First-principles data

Within rev-vdW-DF2, an adsorbed H atom on the Si-terminated TaSi2(10-12) surface precovered with 7.9 CH3O/nm² (1.53 nm² cell) (remark: the surface itself rearranges; the layer rearranges into a lower form than its reference; the layer has a lower arrangement that the search missed; the search may have missed a lower arrangement of the layer; may include a further rebuilding of the surface) is found to have a shortest H–Si bond length between adsorbate and surface of 1.73 Å and a shortest H–Ta bond length between adsorbate and surface of 1.87 Å. Within rev-vdW-DF2, Si-terminated PtSi(011) (axes b < a < c) precovered with 4.4 PF3 per nm² with adsorbed atomic H (1.58 nm² cell) (remark: the surface itself rearranges; the layer rearranges into a lower form than its reference; the layer has a lower arrangement that the search missed; the search may have missed a lower arrangement of the layer) is found to have a shortest H–Si bond length between adsorbate and surface of 1.50 Å.